| Compound | Symmetry | Case | Theory | Remark | Result |
|---|---|---|---|---|---|
| CsSnCl3 | I4/mcm | on the lattice of CsSnBr3 | MACE-MPA-0 (machine-learned potential) | without LO-TO splitting | highest-frequency Γ mode without LO–TO splitting 209 cm^-1 |
| LiCdTeI | R3m, No. 160 | - | PBEsol+D3(BJ) | - | harmonic average of the effective mass of holes over crystal directions 0.271 mₑ |
| Li2GeSe3 | Imm2, No. 44 | under biaxial strain of -1% in the (001) plane | HSE06 | - | calculated direct band gap 1.618 eV; total energy per atom referenced to zero strain 0.755 meV atom⁻¹; mean in-plane normal stress in the tension-positive convention -0.519 GPa |
| BaPt2Sn2 | I4/mmm, No. 139 | - | PBEsol | - | density of states N(E) averaged over approximately E_F ± 0.2 eV 0.588 states/eV per atom |
| Zr2NbCo2 | Immm, No. 71 | - | PBEsol | - | minimum optical phonon frequency ω_min at the Γ point (imaginary modes negative) 117.9 cm^-1 |
| HfAuAl | F-43m, No. 216 | (001) plane strained biaxially by +1%, remaining dimensions unchanged | WC | - | calculated E_gap 0.6 eV |
| Rh3Sn | P6_3/mmc, No. 194 | - | r2SCAN | - | lattice constant a 5.593 Å; c-axis length 4.464 Å; volumetric mass density 11.74 g cm⁻³; average nearest-neighbor distance 2.744 Å; minimum Rh–neighbor distance d_min 2.733 Å |
| HfGeO4 | I41/amd | - | MGGAC | - | electron effective mass 0.48 mₑ |